Lu (space group P63/mmc), (0001) surface, 16.4 Å film by DFT-r2SCAN (remark: doubtful: it includes the strain energy of another functional's geometry) => surface energy 1.28 J/m2
InGaZnO4 (IGZO) (space group R3m), (11-20) face, 8.3 Å film by AM05 => electron affinity 4.45 eV